At the GAM level, the V_{Ni}× defect (site 2 of 3) in RuCo₂Ni₃Al₆ (I4mm) (periodic cell with 24 atoms) shows a DOS near E_F (about ±0.4 eV) of 0.481 states/eV per atom, a spin polarization around the Fermi energy of -8.08 %, a total spin magnetic moment of the cell of 3.514 Bohr magnetons and a largest on-site spin moment of 0.890 Bohr magnetons.

According to DFT (r2SCAN), the In_{Cd} defect (site 2 of 4) in MgCd₄S₂Se₃ (Cm) (on 1 of 12 sublattice sites) has an a-axis lattice constant of 7.364 Å, a lattice parameter b of 4.254 Å, a c-axis lattice parameter of 17.54 Å, a mean dopant–neighbour distance over the 4 closest atoms of 2.602 Å and a relative change in volume per atom of 1.178 %.

At the DFT-PBEsol level, the (110) face of Y₅Bi₄Se (I4/m) (6.9 Å slab) shows an E_vac − E_F of 3.88 eV.

At the DFT (r2SCAN) level, the (010) face of PtSeTe (P2₁/m) (3.9 Å slab) shows an E_vac − E_F of 4.32 eV.

According to HSE06+SOC, the Ni_{Rh} defect in a sheet of RhSbS₃ (on 1 of 8 sublattice sites) (remark: doubtful) has an ionization energy of 5.66 eV.

According to DFT-PBEsol, the (112̄0) face of SrPtAl₂ (R3̄m) (4.3 Å slab) has an E_vac − E_F of 2.63 eV.

At the DFT (r2SCAN) level, the Pb_{Sc} defect (site 2 of 2) in Sc₂InAlN₄ (P4mm) (on 1 of 8 sublattice sites) shows an a-axis lattice constant of 3.197 Å, a c-axis lattice parameter of 8.906 Å, a mean dopant–neighbour distance over the 6 closest atoms of 2.416 Å and a relative change in volume per atom of 2.875 %.

According to MS-B86bl, a neutral Cr vacancy (next to 4 Cr and 4 V) in VCr2Mn (F-43m) (32-atom cell) (remark: doubtful) has a DOS near E_F (about ±0.4 eV) of 0.451 states/eV per atom, a spin polarization around the Fermi energy of 20.45 %, a total spin magnetic moment of the cell of 3.597 Bohr magnetons and a largest on-site spin moment of 2.968 Bohr magnetons.

According to DFT (r2SCAN), AgLiCdSiSe2S2 (P1) has a formation energy per atom of -0.78 eV per atom.

At the r2SCAN+SOC level, the Se_{Po} defect in Ra₂CuPoO₆ (Fm3̄m) (on 1 of 4 sublattice sites) (remark: doubtful: it includes the strain energy of another functional's geometry) shows a substitutional energy of 0.07 eV.

At the DFT-PBEsol level, L12-ordered Fe₃Pt shows a magnetization M of 2.02 Bohr magnetons per atom. In the lab, Fe3Pt (Pm-3m) shows a saturation moment per atom of 2.24 μB (Cu3Au type, 0 K, ordered state).

According to DFT (r2SCAN), Hf2Ta3Mo3C8 (P1) has a DOS near E_F (about ±0.4 eV) of 0.286 states/eV per atom.

At the MACE-MPA-0 (machine-learned potential) level, MgFe₆Ge₄ (R3̄m) shows a minimum optical phonon frequency ω_min at the Γ point (imaginary modes negative) of 62.46 cm-1.

At the AM05 level, Ba substituting for Cs in CsAuNH3 (C2/c) (1 in 8) (remark: doubtful) shows a calculated widest gap in the density of states around E_F of 0.316 eV.

According to DFT (r2SCAN), the In_{V}× defect in VNi₅In (P4/mmm) (periodic cell with 28 atoms) has an average nearest-neighbor outward relaxation at the defect site of 0.086 Å and a maximum change in position of a host atom of 0.096 Å.

At the DFT (LDA) level, the (100) face of ZrIn₂Al (I4/mmm) (6.2 Å slab) shows a DOS near E_F (about ±0.2 eV) of 0.722 states/eV per atom.